DFT results

formula  system  method  remark  mean bond distance of the stretching bonds [Å]  k∥ (Cartesian, interatomic, along the bond) [eV/Å²]
alpha-cristobalite SiO2 (101) surface carrying 4.9 × 10¹⁴ single silanols/cm²  band of the C-H stretch of CH2 bonded to C and N (the higher in wavenumber of 2 such; 7 modes per cell) at the reacting site after the step O-H* + Hf(NEt2)4 → O-Hf(NEt2)3* + HNEt2, lateral cell size 1.6 nm²  r2SCAN+rVV10  the product may have lower forms  1.099  28.0